Calculated properties

RhAgCs2F6 (#225), (110) face, 9.3 Å thin film by DFT-HSE06 → electron affinity (EA) 3.56 eV
CdZnSSe (Pm), (010) surface, 18.1 Å film by DFT-r2SCAN → electron affinity (EA) 4.06 eV
Rb2TeO2F4 (#12), (110) face, 5.2 Å thin film by r2SCAN+D4 → electron affinity (EA) 1.64 eV
Tl4InBr5 (I4/m), (110) surface, 22.0 Å film by r2SCAN+SOC → electron affinity (EA) 3.09 eV
SrCaSn (F-43m), (110) surface, 16.3 Å film by SCAN → electron affinity (EA) 2.72 eV
Sb2SSeTe (#12), 2D sheet, 3 ML by rVV10 → electron affinity (EA) 5.01 eV
AuSr2N (#160), (11-20) face, 7.6 Å thin film by DFT-PBEsol → electron affinity (EA) 1.86 eV
K4HgP2 (R-3m), (11-20) surface, 11.2 Å film by DFT-r2SCAN → electron affinity (EA) 1.81 eV
ordered WSe0.5Te1.5, Mo substituting for W (next to 2 Se and 4 Te) in a sheet, substitution level 1/12 by DFT-PBEsol (remark: doubtful) → electron affinity (EA) 3.70 eV
ordered Mg0.5Cd0.5S0.75Se0.25 (#8), (010) face, 10.3 Å thin film by TASK → electron affinity (EA) 2.53 eV
BiInTe2 (#160), (11-20) face, 8.8 Å thin film by DFT-r2SCAN → electron affinity (EA) 3.68 eV
In4AlSb5 (I-4m2), (100) surface, 6.9 Å film by BEEF-vdW → electron affinity (EA) 4.59 eV